Computed values

Calculations on Zn on Ga's site next to a vacancy of P in zinc-blende GaP [F-43m] (charge +1, spin 1/2, about C3v symmetry) with PBEsol on HSE06 geometries (remark: this charge is never the stable one) yield a total spin population on the Ga atoms of 0.69 electrons, a total spin population on the P atoms of 0.26 electrons and a total spin population on the Zn atoms of 0.05 electrons.